Simulation summary

amorphous In-Zn oxide (In:Zn = 2:1), In atom (bonded to 5 O; to 6 O without the defect; 2.69 Å from the defect) at an O vacancy (charge +2; the missing O was bonded to 4 In; nearest metals In at 2.4 Å, In at 2.5 Å, In at 2.5 Å, In at 2.7 Å and Zn at 3.5 Å) by DFT-r2SCAN (remark: not checked against measurements; a learned potential made the glass; without the cell's charged background, about 0.2 eV higher per unit of positive charge; with the core hole its sign may differ) -> initial-state In 1s binding energy relative to the average for indium in the defect-free film 0.09 eV, initial-state In 1s core-level binding energy shift relative to the same atom in the defect-free structure -0.18 eV
a-InGaZnO (In:Ga:Zn = 2:1:3), In atom (bonded to 5 O; 2.28 Å from the defect) at an O vacancy (charge +2; the missing O was bonded to 3 In and 1 Zn; nearest metals In at 2.3 Å, In at 2.3 Å, In at 2.4 Å, Zn at 2.8 Å and Zn at 3.3 Å) by DFT-r2SCAN (remark: not checked against measurements; a learned potential made the glass; without the cell's charged background, about 0.2 eV higher per unit of positive charge; with the core hole its sign may differ) -> initial-state In 1s binding energy relative to the average for indium in the defect-free film 0.24 eV, initial-state In 1s core-level binding energy shift relative to the same atom in the defect-free structure 0.35 eV
In-Zn-O in the amorphous phase (In:Zn at. ratio 5:1), In atom (bonded to 5 O; 3.04 Å from the defect) at interstitial H (charge +1; as a hydroxyl; nearest metals In at 2.6 Å, In at 2.7 Å, In at 2.8 Å, In at 2.9 Å and In at 3.0 Å) by DFT-r2SCAN (remark: not checked against measurements; a learned potential made the glass; without the cell's charged background, about 0.2 eV higher per unit of positive charge; with the core hole its sign may differ) -> initial-state In 1s binding energy relative to the average for indium in the defect-free film -0.15 eV, initial-state In 1s core-level binding energy shift relative to the same atom in the defect-free structure 0.18 eV
amorphous In2O3, In atom (bonded to 5 O; to 6 O without the defect; 2.56 Å from the defect) at an O vacancy holding one H (charge +1; as H on metal; the missing O was bonded to 4 In; nearest metals In at 2.3 Å, In at 2.4 Å, In at 2.5 Å, In at 2.6 Å and In at 3.5 Å) by DFT-r2SCAN (remark: not checked against measurements; a learned potential made the glass; without the cell's charged background, about 0.2 eV higher per unit of positive charge; with the core hole its sign may differ) -> initial-state In 1s binding energy relative to the average for indium in the defect-free film 0.15 eV, initial-state In 1s core-level binding energy shift relative to the same atom in the defect-free structure 0.39 eV
In-Ga-O in the amorphous phase (In:Ga at. ratio 1:5), In atom (bonded to 6 O; 3.76 Å from the defect) at interstitial H (charge +1; as a hydroxyl; nearest metals Ga at 2.3 Å, Ga at 2.5 Å, In at 2.5 Å, Ga at 2.6 Å and Ga at 3.0 Å) by DFT-r2SCAN (remark: not checked against measurements; a learned potential made the glass; without the cell's charged background, about 0.2 eV higher per unit of positive charge; with the core hole its sign may differ) -> initial-state In 1s binding energy relative to the average for indium in the defect-free film -0.11 eV, initial-state In 1s core-level binding energy shift relative to the same atom in the defect-free structure -0.09 eV
In-Ga-O in the amorphous phase (In:Ga at. ratio 2:1), In atom (bonded to 6 O; 3.38 Å from the defect) at an O vacancy holding one H (charge +1; as H on metal; the missing O was bonded to 2 In and 1 Ga; nearest metals Ga at 1.9 Å, In at 2.3 Å, In at 2.6 Å, In at 3.2 Å and In at 3.4 Å) by DFT-r2SCAN (remark: not checked against measurements; a learned potential made the glass; without the cell's charged background, about 0.2 eV higher per unit of positive charge; with the core hole its sign may differ) -> initial-state In 1s binding energy relative to the average for indium in the defect-free film 0.29 eV, initial-state In 1s core-level binding energy shift relative to the same atom in the defect-free structure 0.09 eV
a-InGaZnO (In:Ga:Zn = 2:1:2), In atom (with a share of the trapped electrons; neighbours O at 2.10, 2.24, 2.28 and 2.46 Å; nearest metal Ga at 2.62 Å; 2.2 Å from the defect) at an O vacancy holding one H (charge -1; as H on metal; the missing O was bonded to 3 In and 1 Ga; nearest metals Ga at 1.8 Å, In at 2.2 Å, In at 2.4 Å, In at 2.5 Å and Ga at 3.4 Å) by DFT-r2SCAN (remark: not checked against measurements; a learned potential made the glass; it may ionize in a larger cell; metals trap two of the electrons, and in HSE06 such forms are almost never as stable as charge +1; without the cell's charged background, about 0.2 eV higher per unit of positive charge; with the core hole its sign may differ) -> initial-state In 1s binding energy relative to the average for indium in the defect-free film 0.15 eV, initial-state In 1s core-level binding energy shift relative to the same atom in the defect-free structure -0.20 eV
amorphous In-Zn oxide (In:Zn = 1:2), In atom (with a share of the trapped electrons; neighbours O at 2.09, 2.11 and 2.13 Å; nearest metal Zn at 2.74 Å; 1.59 Å from the defect) at an O vacancy (charge 0; the missing O was bonded to 2 In and 1 Zn; nearest metals In at 1.6 Å, Zn at 1.6 Å, In at 2.1 Å, Zn at 2.9 Å and Zn at 3.2 Å) by DFT-r2SCAN (remark: not checked against measurements; a learned potential made the glass; with the core hole its sign may differ) -> initial-state In 1s binding energy relative to the average for indium in the defect-free film 0.56 eV, initial-state In 1s core-level binding energy shift relative to the same atom in the defect-free structure 0.58 eV
In-Ga-O in the amorphous phase (In:Ga at. ratio 3:1), In atom (neighbours O at 2.09, 2.16, 2.18, 2.21 and 2.29 Å; H at 1.92 Å; nearest metal In at 3.15 Å; 1.92 Å from the defect) at an O vacancy holding two H (charge +2; as one H on metal and a hydroxyl; the missing O was bonded to 3 In and 1 Ga; nearest metals In at 2.1 Å, Ga at 2.2 Å, In at 2.2 Å, In at 2.5 Å and In at 3.4 Å) by DFT-r2SCAN (remark: not checked against measurements; a learned potential made the glass; without the cell's charged background, about 0.2 eV higher per unit of positive charge; with the core hole its sign may differ) -> initial-state In 1s binding energy relative to the average for indium in the defect-free film 0.16 eV, initial-state In 1s core-level binding energy shift relative to the same atom in the defect-free structure 0.45 eV
amorphous In-Ga-Zn oxide (In:Ga:Zn = 3:1:2), In atom (with a share of the trapped electrons; neighbours O at 2.23, 2.34, 2.36 and 2.60 Å; nearest metal In at 3.09 Å; 1.5 Å from the defect) at an O vacancy with one H 4.4 Å away (charge -1; as H on metal; the missing O was bonded to 3 In; the metals nearest to the vacant site are In at 1.5 Å, In at 2.2 Å, Ga at 2.5 Å, In at 2.7 Å and In at 3.5 Å) by DFT-r2SCAN (remark: not checked against measurements; a learned potential made the glass; it may ionize in a larger cell; metals trap two of the electrons, and in HSE06 such forms are almost never as stable as charge +1; includes a lasting rearrangement of the glass; without the cell's charged background, about 0.2 eV higher per unit of positive charge; with the core hole its sign may differ) -> initial-state In 1s binding energy relative to the average for indium in the defect-free film 0.53 eV, initial-state In 1s core-level binding energy shift relative to the same atom in the defect-free structure 0.61 eV
a-InGaZnO (In:Ga:Zn = 3:2:1), In atom (bonded to 6 O; 3.40 Å from the defect) at an O vacancy with one H 3.5 Å away (charge -1; as H on metal; the missing O was bonded to 1 Ga and 3 Zn; the metals nearest to the vacant site are Zn at 1.5 Å, Ga at 1.7 Å, Zn at 2.0 Å, In at 3.3 Å and Ga at 3.5 Å) by DFT-r2SCAN (remark: not checked against measurements; a learned potential made the glass; metals trap two of the electrons, and in HSE06 such forms are almost never as stable as charge +1; without the cell's charged background, about 0.2 eV higher per unit of positive charge; with the core hole its sign may differ) -> initial-state In 1s binding energy relative to the average for indium in the defect-free film 0.13 eV, initial-state In 1s core-level binding energy shift relative to the same atom in the defect-free structure 0.11 eV
a-InGaZnO (In:Ga:Zn = 4:1:1), In atom (bonded to 5 O; 3.63 Å from the defect) at an O vacancy holding one H (charge +1; as H on metal; the missing O was bonded to 4 In; nearest metals In at 2.1 Å, In at 2.3 Å, In at 2.5 Å, In at 2.6 Å and Ga at 3.3 Å) by DFT-r2SCAN (remark: not checked against measurements; a learned potential made the glass; without the cell's charged background, about 0.2 eV higher per unit of positive charge; with the core hole its sign may differ) -> initial-state In 1s binding energy relative to the average for indium in the defect-free film -0.23 eV, initial-state In 1s core-level binding energy shift relative to the same atom in the defect-free structure 0.20 eV
a-InGaZnO (In:Ga:Zn = 10:1:1), In atom (bonded to 5 O; 3.43 Å from the defect) at an O vacancy (charge +2; the missing O was bonded to 2 In and 1 Zn; nearest metals Zn at 1.7 Å, In at 2.5 Å, In at 2.6 Å, In at 3.4 Å and In at 3.5 Å) by DFT-r2SCAN (remark: not checked against measurements; a learned potential made the glass; without the cell's charged background, about 0.2 eV higher per unit of positive charge; with the core hole its sign may differ) -> initial-state In 1s binding energy relative to the average for indium in the defect-free film 0.26 eV, initial-state In 1s core-level binding energy shift relative to the same atom in the defect-free structure -0.39 eV
a-InGaZnO (In:Ga:Zn = 3:1:1), In atom (bonded to 6 O; 3.92 Å from the defect) at an O vacancy with one H 4.0 Å away (charge -1; as H on metal; the missing O was bonded to 2 In and 2 Zn; the metals nearest to the vacant site are Ga at 1.6 Å, In at 1.6 Å, Zn at 2.1 Å, Ga at 3.2 Å and Zn at 3.4 Å) by DFT-r2SCAN (remark: not checked against measurements; a learned potential made the glass; it may ionize in a larger cell; metals trap two of the electrons, and in HSE06 such forms are almost never as stable as charge +1; without the cell's charged background, about 0.2 eV higher per unit of positive charge; with the core hole its sign may differ) -> initial-state In 1s binding energy relative to the average for indium in the defect-free film -0.39 eV, initial-state In 1s core-level binding energy shift relative to the same atom in the defect-free structure 0.03 eV
In-Zn-O in the amorphous phase (In:Zn at. ratio 1:1), In atom (bonded to 5 O and 1 H; to 5 O without the defect; 1.93 Å from the defect) at interstitial H (charge -1; as H on metal; nearest metals Zn at 1.6 Å, In at 1.9 Å, Zn at 2.2 Å, In at 3.2 Å and In at 3.2 Å) by DFT-r2SCAN (remark: not checked against measurements; a learned potential made the glass; usually not the lowest form at this charge; without the cell's charged background, about 0.2 eV higher per unit of positive charge; with the core hole its sign may differ) -> initial-state In 1s binding energy relative to the average for indium in the defect-free film -0.04 eV, initial-state In 1s core-level binding energy shift relative to the same atom in the defect-free structure -0.38 eV
a-InGaZnO (In:Ga:Zn = 1:1:2), In atom (bonded to 4 O; 2.62 Å from the defect) at interstitial H (charge +1; as a hydroxyl; nearest metals Ga at 2.5 Å, In at 2.6 Å, In at 2.7 Å, Ga at 2.9 Å and Zn at 3.0 Å) by DFT-r2SCAN (remark: not checked against measurements; a learned potential made the glass; without the cell's charged background, about 0.2 eV higher per unit of positive charge; with the core hole its sign may differ) -> initial-state In 1s binding energy relative to the average for indium in the defect-free film 0.71 eV, initial-state In 1s core-level binding energy shift relative to the same atom in the defect-free structure 0.27 eV